Simulation summary

Task: estimate the HISS result for molybdenum replacing gallium in beta-gallia (at the Ga site with 4 O neighbors (average distance 1.84 Å), spin moment 0 μB in the +3 charge state and 1 μB in the +2 charge state, with the +2 charge state in a metastable structure) (remark: such values missed their lab check).
Answer: vertical transition energy for radiative electron capture, initial charge state +3 1.91 eV and vertical excitation energy from the defect level to the CBM, initial charge state +2 4.63 eV

Q: What does r2SCAN+rVV10 give for a gain peak (mostly the O-H stretch of OH bonded to Si) in the infrared difference spectrum (after less before, reacting groups only, field normal to the surface, 20 cm-1 line width) of the step O-HfBr3* + NH3 → O-HfBr2(NH2)* + HBr (earlier: HfBr4 binds at O-H and loses Br as HBr) on α-cristobalite SiO2(101) with 4.9 single silanols per nm² (1.6 nm² cell) (remark: not checked against measurements; the product may have lower forms)?
A: The IR band strength gained per cell, quoted for a single line with the same peak height is 7.3 km/mol.

Task: estimate the hybrid DFT (HSE06) result for Ca on Al's site next to Mg on Al's site in wurtzite AlN (P63mc) (in its lowest form at each charge) (remark: the spin is unsure; not checked against measurements).
Answer: defect relaxation volume for q = 0 16.9 Å³, biaxial strain coefficient of the formation energy, (001) plane, tensile strain positive, charge state q = 0 -389 meV/%, rate of change of the formation energy with uniaxial-stress tensile strain along [100], q = 0, lowest value over orientations -142 meV/% and strain derivative of the defect formation energy for uniaxial stress along [100] (tensile strain positive), charge state 0, maximum over defect orientations -136 meV/%

Q: What does hybrid DFT (HSE06) give for the titanium interstitial in cubic ordered AlSb$_{0.125}$As$_{0.875}$ (F$\bar{4}$3m) (ordered alloy) (remark: a lower state may be missing; this method missed its lab check on levels)?
A: The E$_{ZPL}$ (electron capture, initial charge +2) is 1.07 eV, the reorganization energy for electron capture by the q = +2 defect is 0.13 eV, the average phonon energy ⟨ħω⟩ for electron trapping at a defect of charge +2 is 40 meV, the S (Huang–Rhys, lower bound) for e⁻ capture at q = +2 is 3.3, the classical CC-diagram barrier to nonradiative electron trapping by a defect of charge +2 is 1.68 eV and the luminescence band maximum for radiative capture of an electron by the defect with charge +2 is 0.94 eV.

Q: What does LAK on r2SCAN geometries give for a Zn atom (bonded to 4 O; 3.05 Å from the defect) at an O vacancy (charge +2; the missing O was bonded to 1 In and 3 Zn; nearest metals Zn at 2.5 Å, In at 2.8 Å, Zn at 2.9 Å, Zn at 3.0 Å and Zn at 3.1 Å) in amorphous In-Zn-O with In:Zn = 1:2 (remark: such values missed their lab check; a learned potential made the glass)?
A: The electric quadrupole interaction constant C_Q(⁶⁷Zn) is 18.6 MHz.

Task: estimate the DFT (r2SCAN) result for ZrO$_2$ (polar orthorhombic, No. 29) doped with La on 6.25% of cation sites and Cl on 3.12% of anion sites (cell relaxed to zero stress, single Zr$_{30}$La$_2$O$_{62}$Cl$_2$ SQS, all units switched together through Pbcm, oxygen penetrating the cation planes) (remark: not checked against measurements).
Answer: polarisation switching barrier 114.9 meV per formula unit, energy of the switched state relative to the initial state, with the dopant sites unchanged 26.6 meV per formula unit and half the switched polarization along c 63.3 μC cm⁻²

Task: estimate the DFT-PBEsol result for Cu diffusion along the Σ5 (001) twist grain boundary in fcc Rh (remark: the same calculation in r2SCAN missed its lab check).
Answer: sum of migration energy along [310] and any defect formation energy 1.91 eV and sum of migration energy along [$\bar{1}$30] and any defect formation energy 1.91 eV

Q: What does PBEsol ΔSCF on r2SCAN+rVV10 geometries give for a Ru atom (bonded to 5 O, and to 2 Ru of the surface) of intact adsorbed Ru(acac)3 on bare Ru(0001) (coverage 0.63 per nm²) (remark: its lab check passed, but had no case like this; partly dissociated, with a bond stretched by over 18%; less sure for a transition metal in a compound)?
A: The Ru 3d5/2 BE (vs. E$_F$, one-point calibration to experiment) is 280.54 eV and the Ru 3d5/2 core-level shift with respect to the substrate line is 0.54 eV.

Q: What does r2SCAN+rVV10 give for the reaction O-H* + O-Si(SiCl3)Cl2* → (O)2Si(SiCl3)Cl* + HCl (later ligand exchange; following O-H* + Si2Cl6 → O-Si(SiCl3)Cl2* + HCl; the grafted Si is bonded to one OH of the surface; SiCl3 = trichlorosilyl) on hydroxylated m-HfO$_2$($\bar{1}$11) (2.3 terminal OH nm⁻², 2.3 bridging OH nm⁻²) (slab area 1.31 nm² per cell) (remark: not checked against measurements; a surface group had already gained or lost an atom, unlike in the equation; the starting fragment isn't quite the equation's)?
A: The reaction energy ΔE with the products at infinite separation is 0.84 eV.

Q: What does PBEsol ΔSCF on r2SCAN+rVV10 geometries give for a C atom (in C8H24N4Ta; bonded to 3 H and N; C-N 1.47 Å; one of 6 alike) of the adsorbed product of the step Ta(NMe2)5 → Ta(NMe2)4* + NMe2* on bare anatase TiO2(101) (coverage 0.86 per nm²) (remark: not checked against measurements; the product may have lower forms)?
A: The C 1s XPS binding-energy shift relative to C bonded to 3 H and N in gas-phase pentakis(dimethylamino)tantalum is 0.05 eV.

Q: What does ωB97M-V/SMD//B3LYP-D4 with 12 explicit outer waters and a learned potential's vibrations give for the aqueous conversion of [Sr(C3H2O4)(H2O)7] (dodecahedral, singlet, ligand bound by 1 carboxyl O) to [Sr(C3H2O4)(H2O)6] (square antiprismatic, singlet, ligand bound by 2 carboxyl O) (balanced by liquid water; ligand, in any protonation state: malonate) (remark: not checked against measurements; unsure by about 10 kJ/mol)?
A: The standard Gibbs free energy change at 25 °C is 12.0 kJ mol⁻¹.

Q: What does RPBE//rev-vdW-DF2 give for CH$_3$-precovered Mo(321) (7.2 CH$_3$ per nm²) with adsorbed MoOCl$_4$ (cell cross-section 1.11 nm^2) (remark: the same calculation in rev-vdW-DF2 missed its lab check on clean surfaces; the layer rearranges into a higher form than its reference, and a lower one may exist; it may split as it lands; the search may have missed a lower arrangement of the layer)?
A: The E$_{ads}$ − E$_{ads}$(clean surface), positive if weaker is 4.83 eV.

Task: estimate the HSE06 on r2SCAN geometries result for an O atom (bonded to 2 In, 1 Ga and 1 Zn; 2.88 Å from the defect) at interstitial H (charge -1; as H on metal; nearest metals Ga at 1.6 Å, In at 2.1 Å, In at 2.9 Å, Zn at 3.4 Å and Ga at 3.7 Å) in amorphous In-Ga-Zn oxide (In:Ga:Zn = 2:1:3) (remark: such values missed their lab check; a learned potential made the glass; usually not the lowest form at this charge; includes a lasting rearrangement of the glass).
Answer: C_Q (e²qQ/h) of ¹⁷O -2.60 MHz

Q: What does binary-encounter-Bethe (BEB) theory on G0W0 levels//ωB97X-D3(BJ) give for gaseous InF2(NH2) (name: amidodifluoroindium) (remark: not checked against measurements)?
A: The total electron ionization cross section at 100 eV is 9.05 Å², the total electron ionization cross section at 200 eV is 8.08 Å², the total electron ionization cross section at 500 eV is 5.27 Å² and the total electron ionization cross section at 1000 eV is 3.35 Å².

Q: What does HSE06 on r2SCAN geometries give for an O atom (bonded to 2 In and 2 Zn at 2.02 to 2.22 Å) in amorphous In-Zn-O with In:Zn = 2:1 (defect-free, melt-quenched sample 7) (remark: such values missed their lab check; a learned potential made the glass)?
A: The C_Q (e²qQ/h) of ¹⁷O is 2.67 MHz.

Task: estimate the HSE06 on r2SCAN geometries result for an O atom (bonded to 3 Ga at 1.88 to 1.94 Å) in amorphous In-Ga oxide (In:Ga = 1:5) (defect-free, quenched sample 5) (remark: such values missed their lab check; a learned potential made the glass).
Answer: C_Q (e²qQ/h) of ¹⁷O 6.30 MHz

Task: estimate the r2SCAN molecular dynamics result for a recoiling S atom in molybdenum(IV) sulfide (MoS$_2$) (2H, 3-fold Mo-coordinated, 150 atoms at 0 K, r2SCAN+rVV10 cell, knock-on direction ~3° off [0001], 47° off a bond direction, 0.2 Å miss distance to the S atom 3.1 Å downstream, E$_{PKA}$ = 32.6 eV, one trajectory).
Answer: PKA displacement magnitude Δr(t = 4.06 fs) 0.56 Å, PKA displacement magnitude Δr(t = 5.77 fs) 0.78 Å, PKA displacement magnitude Δr(t = 8.54 fs) 1.11 Å, PKA displacement magnitude Δr(t = 11.67 fs) 1.44 Å, PKA displacement magnitude Δr(t = 18.96 fs) 1.93 Å and PKA displacement magnitude Δr(t = 26.11 fs) 2.09 Å

Task: estimate the hybrid DFT (HSE06) result for a Si dangling bond (backed by three O) with added H near the interface of SiO2 on Si(001) under 1.5% biaxial tension (d$_{int}$ = 3.6 Å (in a-SiO$_2$, from interface #2)) (remark: one site in one model; a lower structure may be missing; this method missed its lab check).
Answer: reaction energy ΔE for passivation with a reservoir of H$_2$ molecules (Fermi level in the middle of the silicon band gap, negative when exothermic) -1.96 eV

Q: What does RPBE//rev-vdW-DF2 give for Ti(N(CH3)2)2Cl2 adsorbed on Al-terminated γ-TiAl(110) precovered with 5.8 C2H5 per nm² (cell cross-section 1.37 nm^2) (remark: the same calculation in rev-vdW-DF2 missed its lab check on clean surfaces; the surface itself rearranges; may include a further rebuilding of the surface; it binds differently on the clean surface)?
A: The E$_{ads}$ − E$_{ads}$(clean surface), positive if weaker is 0.70 eV.

Q: What does optB88-vdW//rev-vdW-DF2 give for SiI$_2$CH$_3$* → CH$_3$* + SiI$_2$* on Si-terminated Mo$_5$Si$_3$(110) (remark: not checked against measurements)?
A: The surface reaction energy ΔE, each adsorbate in its own cell is -0.21 eV.

Task: estimate the DD-PBE0 on HSE06 geometries result for manganese replacing gallium complexed with germanium replacing gallium in wurtzite gallium(III) nitride (charge 0, spin 5/2, about C1 symmetry, nucleus: Ga with 4 N at 1.89 to 2.01 Å, 3.18 Å from the atom with the most spin) (remark: the isotropic part lacks core polarization).
Answer: Fermi contact term for ⁶⁹Ga 10.4 MHz and anisotropic part (A∥ − a$_{iso}$)/2 of the ⁶⁹Ga hyperfine interaction 0.57 MHz

Q: What does DFT (r2SCAN) give for F at the Σ27 (115)[1-10] symmetric tilt grain boundary in fcc Cu (1.0 solute atoms per nm²) (remark: this method missed its lab check; may depend on the cell's size)?
A: The segregation energy at the most stable site, relative to the most stable site in bulk Cu (negative = bound) is -0.38 eV.

Q: What does r2SCAN+rVV10 give for the band of the S-H stretch of SH bonded to Hf and Zn (2 modes per cell) at the reacting site after the step S-H* + HfCl4 → S-HfCl3* + HCl on (110) face of zinc-blende ZnS covered with one H$_2$S per outermost zinc atom, with one in three molecules dissociated into SH and H (supercell cross-section 1.2 nm²) (remark: not checked against measurements; the product may have lower forms)?
A: The infrared intensity I$_⊥$ (per cell, field perpendicular to the surface plane) is 0.9 km/mol.

Task: estimate the PBEsol ΔSCF on r2SCAN+rVV10 geometries result for a Cl atom (in Cl3W; bonded to W; one of 3 alike) of the adsorbed product of the step WCl4* → WCl3* + Cl* (earlier: WCl5 dissociates at its bond to Cl) on uncovered (111) face of platinum (adsorbate coverage of 0.94 per nm²) (remark: not checked against measurements; the program warned about the relaxation's electronic state; the product may have lower forms).
Answer: Cl 2p3/2 binding energy shift relative to Cl bonded to H in gas-phase HCl (work function of the adsorbate-free surface added) -3.24 eV